Calculated properties

When a Si atom (bonded to 2 C and 2 Cl) of intact adsorbed SiMe2Cl2 on bare Ru(0001) (coverage 0.99 per nm²) is calculated with r2SCAN ΔSCF on r2SCAN+rVV10 geometries (remark: its lab check passed, but had no case like this; at best metastable, as a reacted form is lower), the Si 2p3/2 binding energy (referenced to the Fermi level, calibrated to one measured line) is 102.32 eV.
When a surface Si atom (bonded to 3 N, and to C of the adsorbate; 0.2 Å below the adsorbate-free surface's top heavy atom) beside reacted SiHMe3 (split into C2H7Si (on N and Si) and CH3 (on Si)) on β-Si₃N₄ (0001) surface without adsorbates (coverage 0.67 per nm²) is calculated with r2SCAN ΔSCF on r2SCAN+rVV10 geometries (remark: its lab check passed, but had no case like this; the surface is metastable, as it has a lower form; other products may be lower), the Si 2p3/2 core ionization energy (relative to the vacuum level of the surface with no adsorbate, calibrated using one experimental peak) is 107.14 eV, the Si 2p3/2 core-level shift with respect to the substrate line is 0.33 eV, the initial-state component of the Si 2p3/2 binding energy shift with respect to the substrate line is 0.25 eV and the ΔBE_final(Si 2p3/2) vs. substrate peak is 0.08 eV.
We ran r2SCAN ΔSCF on r2SCAN+rVV10 geometries on a Si atom (bonded to 2 F, and to O of the surface) of intact adsorbed SiF2 on non-crystalline HfO₂ carrying 6.7 OH per nm² of surface (coverage 0.84 per nm²) (remark: its lab check passed, but had no case like this; one small patch, and a learned potential made the glass) and found that its Si 2p3/2 core ionization energy (relative to the vacuum level of the surface with no adsorbate, calibrated using one experimental peak) is 106.68 eV.
We ran HSE06 ΔSCF on r2SCAN+rVV10 geometries on a Si atom (in C3H9OSi; bonded to H, O and C, and to O of the surface) of the adsorbed product of the step O-H* + SiHMe(OEt)2 → O-SiHMe(OEt)* + EtOH on non-crystalline SiO₂ carrying 4.1 OH per nm² of surface (coverage 0.69 per nm²) (remark: its lab check passed, but had no case like this; one small patch, and a learned potential made the glass; the surface is metastable, as it has a lower form; the product may have lower forms) and found that its Si 2p3/2 core ionization energy (relative to the vacuum level of the surface with no adsorbate, calibrated using one experimental peak) is 107.54 eV and its Si 2p3/2 core-level shift with respect to the substrate line is -1.37 eV.
When a surface Si atom (bonded to 2 Si and Ge, and to In of the adsorbate; level with the adsorbate-free surface's top heavy atom) beside the adsorbed product of the step Si-H* + InMe3 → Si-InMe2* + CH4 on H/Si₀.₅Ge₀.₅(100)-(2×1) with two H per dimer, one on each atom (coverage 0.82 per nm²) is calculated with HSE06 ΔSCF on r2SCAN+rVV10 geometries (remark: its lab check passed, but had no case like this; one random arrangement of the alloy; the product may have lower forms), the Si 2p3/2 core ionization energy (relative to the vacuum level of the surface with no adsorbate, calibrated using one experimental peak) is 103.80 eV and the Si 2p3/2 core-level shift with respect to the substrate line is -0.20 eV.
We ran HSE06 ΔSCF on r2SCAN+rVV10 geometries on a surface Si atom (bonded to 3 Si, and to V of the adsorbate; 0.1 Å above the adsorbate-free surface's top heavy atom) beside the adsorbed product of the step Si-H* + V(NMe2)4 → Si-V(NMe2)3* + HNMe2 on H-covered Si(100)-p(2×1) with all dimers doubly occupied (one H per dimer Si) (coverage 0.85 per nm²) (remark: its lab check passed, but had no case like this; the product may have lower forms) and found that its Si 2p3/2 core ionization energy (relative to the vacuum level of the surface with no adsorbate, calibrated using one experimental peak) is 103.57 eV and its Si 2p3/2 core-level shift with respect to the substrate line is -0.35 eV.
When a Si atom (bonded to 4 I, and to Si of the surface) of intact adsorbed SiI4 on pristine CoSi₂(111) terminated by a complete Si–Co–Si triple layer (coverage 0.91 per nm²) is calculated with PBEsol ΔSCF on r2SCAN+rVV10 geometries (remark: its lab check passed, but had no case like this; at best metastable, as a reacted form is lower), the Si 2p3/2 binding energy (referenced to the Fermi level, calibrated to one measured line) is 100.94 eV and the Si 2p3/2 core-level shift with respect to the substrate line is 1.36 eV.